With LAK on r2SCAN geometries, we obtain for a Zn atom (bonded to 4 O at 1.92 to 2.02 Å) (the lower in coupling of 2 such) in amorphous In-Zn oxide (In:Zn = 1:5) (defect-free, quenched sample 5) (remark: such values missed their lab check; a learned potential made the glass) a ⁶⁷Zn quadrupolar coupling constant C_Q of -18.1 MHz. With LAK on r2SCAN geometries, we obtain for a Zn atom (bonded to 4 O; 3.47 Å from the defect) at an O vacancy holding one H (charge -1; as H on metal; the missing O was bonded to 1 Ga and 2 Zn; nearest metals Zn at 1.4 Å, Ga at 1.6 Å, Zn at 2.3 Å, Zn at 3.2 Å and Zn at 3.3 Å) in a-GaZnO (Ga:Zn = 1:2) (remark: such values missed their lab check; a learned potential made the glass; metals trap two of the electrons, and in HSE06 such forms are almost never as stable as charge +1) a ⁶⁷Zn quadrupolar coupling constant C_Q of -18.7 MHz. Calculations on a Zn atom (bonded to 4 O; 3.21 Å from the defect) at interstitial H (charge -1; as a hydroxyl; nearest metals Zn at 2.5 Å, In at 2.8 Å, Zn at 2.9 Å, Zn at 3.1 Å and In at 3.1 Å) in a-InZnO (In:Zn = 1:2) with DFT (r2SCAN) (remark: such values missed their lab check; a learned potential made the glass; it may ionize in a larger cell; metals trap two of the electrons, and in HSE06 such forms are almost never as stable as charge +1) yield a ⁶⁷Zn quadrupolar coupling constant C_Q of -23.7 MHz and an asymmetry ηQ of the quadrupole coupling tensor of 0.64. With r2SCAN with semicore states, we obtain for a Zn atom (bonded to 4 O at 1.93 to 2.03 Å) (the lower in coupling of 2 such) in a-InGaZnO (In:Ga:Zn = 2:1:2) (defect-free, melt-quenched sample 6) (remark: such values missed their lab check; a learned potential made the glass) a ⁶⁷Zn quadrupolar coupling constant C_Q of -16.7 MHz. With HSE06 on r2SCAN geometries, we obtain for a Zn atom (neighbours O at 1.91, 1.92 and 2.09 Å; H at 1.67 Å; nearest metal Zn at 2.69 Å; 1.67 Å from the defect) at interstitial H (charge -1; as H on metal; nearest metals Zn at 1.7 Å, Zn at 1.7 Å, Zn at 2.5 Å, Zn at 2.7 Å and In at 3.0 Å) in amorphous In-Ga-Zn oxide (In:Ga:Zn = 2:1:3) (remark: such values missed their lab check; a learned potential made the glass; usually not the lowest form at this charge; includes a lasting rearrangement of the glass; the sign means little, as η is near 1) a ⁶⁷Zn quadrupolar coupling constant C_Q of -25.8 MHz and an asymmetry ηQ of the quadrupole coupling tensor of 0.93. With LAK on r2SCAN geometries, we obtain for a Zn atom (bonded to 4 O; 3.75 Å from the defect) at an O vacancy holding one H (charge +1; as H on metal; the missing O was bonded to 2 In and 1 Ga; nearest metals In at 1.9 Å, In at 2.1 Å, Ga at 2.8 Å, Zn at 3.3 Å and Ga at 3.4 Å) in a-InGaZnO (In:Ga:Zn = 1:3:2) (remark: such values missed their lab check; a learned potential made the glass) a ⁶⁷Zn quadrupolar coupling constant C_Q of 29.1 MHz. With HSE06 on r2SCAN geometries, we obtain for a Zn atom (bonded to 4 O; 2.78 Å from the defect) at interstitial H (charge +1; as a hydroxyl; nearest metals In at 2.6 Å, In at 2.7 Å, In at 2.7 Å, Zn at 2.8 Å and In at 2.9 Å) in a-InZnO (In:Zn = 2:1) (remark: such values missed their lab check; a learned potential made the glass; includes a lasting rearrangement of the glass) a ⁶⁷Zn quadrupolar coupling constant C_Q of -31.6 MHz. With LAK on r2SCAN geometries, we obtain for a Zn atom (bonded to 3 O and 1 H; to 4 O without the defect; 1.84 Å from the defect) at an O vacancy holding one H (charge +1; as H on metal; the missing O was bonded to 2 Ga and 1 Zn; nearest metals Ga at 1.8 Å, Zn at 2.0 Å, Ga at 3.1 Å, Ga at 3.5 Å and Zn at 3.6 Å) in a-GaZnO (Ga:Zn = 1:1) (remark: such values missed their lab check; a learned potential made the glass) a ⁶⁷Zn quadrupolar coupling constant C_Q of 22.8 MHz. Calculations on a Zn atom (bonded to 3 O and 1 H; to 4 O without the defect; 1.73 Å from the defect) at an O vacancy holding two H (charge 0; as two H on metals; the missing O was bonded to 1 In, 1 Ga and 2 Zn; nearest metals Zn at 1.9 Å, Zn at 2.0 Å, In at 2.2 Å, Ga at 2.3 Å and Ga at 3.6 Å) in amorphous In-Ga-Zn oxide (In:Ga:Zn = 1:4:1) with DFT (r2SCAN) (remark: such values missed their lab check; a learned potential made the glass; includes a lasting rearrangement of the glass) yield a ⁶⁷Zn quadrupolar coupling constant C_Q of -18.7 MHz and an asymmetry ηQ of the quadrupole coupling tensor of 0.74. With HSE06 on r2SCAN geometries, we obtain for a Zn atom (bonded to 4 O; 3.96 Å from the defect) at interstitial H (charge -1; as H on metal; nearest metals Zn at 1.6 Å, Zn at 1.7 Å, Zn at 2.5 Å, Zn at 3.0 Å and Ga at 3.0 Å) in a-GaZnO (Ga:Zn = 1:5) (remark: such values missed their lab check; a learned potential made the glass; usually not the lowest form at this charge; includes a lasting rearrangement of the glass) a ⁶⁷Zn quadrupolar coupling constant C_Q of 37.2 MHz. With LAK on r2SCAN geometries, we obtain for a Zn atom (bonded to 4 O at 1.95 to 2.16 Å) in a-InGaZnO (In:Ga:Zn = 1:3:6) (defect-free, melt-quenched sample 5) (remark: such values missed their lab check; a learned potential made the glass) a ⁶⁷Zn quadrupolar coupling constant C_Q of 23.1 MHz. With DFT (r2SCAN), we obtain for a Zn atom (bonded to 4 O; 3.61 Å from the defect) (the lower in coupling of 2 such) at an O vacancy holding two H (charge +2; as one H on metal and a hydroxyl; the missing O was bonded to 3 In and 1 Zn; nearest metals In at 2.1 Å, In at 2.2 Å, Zn at 2.7 Å, In at 2.7 Å and Zn at 2.9 Å) in amorphous In-Ga-Zn oxide (In:Ga:Zn = 3:1:1) (remark: such values missed their lab check; a learned potential made the glass) a ⁶⁷Zn quadrupolar coupling constant C_Q of -32.3 MHz and an asymmetry ηQ of the quadrupole coupling tensor of 0.00. With HSE06 on r2SCAN geometries, we obtain for a Zn atom (bonded to 4 O; 2.09 Å from the defect) at an O vacancy (charge +2; the missing O was bonded to 1 In, 1 Ga and 1 Zn; nearest metals Ga at 1.9 Å, Zn at 2.1 Å, In at 3.0 Å, In at 3.1 Å and In at 3.4 Å) in a-InGaZnO (In:Ga:Zn = 1:2:1) (remark: such values missed their lab check; a learned potential made the glass; the structure isn't a minimum in HSE06; includes a lasting rearrangement of the glass) a ⁶⁷Zn quadrupolar coupling constant C_Q of 34.4 MHz. Calculations on a Zn atom (bonded to 4 O; 3.30 Å from the defect) at an O vacancy with one H 2.9 Å away (charge -1; as H on metal; the missing O was bonded to 4 Zn; the metals nearest to the vacant site are Zn at 1.1 Å, Zn at 1.6 Å, Zn at 2.2 Å, Zn at 3.2 Å and Zn at 3.3 Å) in amorphous In-Ga-Zn oxide (In:Ga:Zn = 1:1:4) with DFT (r2SCAN) (remark: such values missed their lab check; a learned potential made the glass; metals trap two of the electrons, and in HSE06 such forms are almost never as stable as charge +1; includes a lasting rearrangement of the glass) yield a ⁶⁷Zn quadrupolar coupling constant C_Q of -12.2 MHz and an asymmetry ηQ of the quadrupole coupling tensor of 0.10. With HSE06 on r2SCAN geometries, we obtain for a Zn atom (bonded to 3 O and 1 H; to 4 O without the defect; 1.72 Å from the defect) at an O vacancy holding one H (charge -1; as H on metal; the missing O was bonded to 2 In and 2 Zn; nearest metals In at 1.7 Å, In at 2.0 Å, Zn at 2.3 Å, Zn at 2.9 Å and Ga at 3.6 Å) in amorphous In-Ga-Zn oxide (In:Ga:Zn = 5:1:3) (remark: such values missed their lab check; a learned potential made the glass; it may ionize in a larger cell; metals trap two of the electrons, and in HSE06 such forms are almost never as stable as charge +1) a ⁶⁷Zn quadrupolar coupling constant C_Q of -37.5 MHz. With HSE06 on r2SCAN geometries, we obtain for a Zn atom (bonded to 4 O; 3.12 Å from the defect) at interstitial H (charge +1; as a hydroxyl; nearest metals Ga at 2.4 Å, Zn at 2.5 Å, In at 2.6 Å, In at 3.1 Å and Zn at 3.1 Å) in amorphous InGaZnO4 generated with a cooling rate of 3 K/ps (remark: such values missed their lab check; a learned potential made the glass) a ⁶⁷Zn quadrupolar coupling constant C_Q of 26.7 MHz.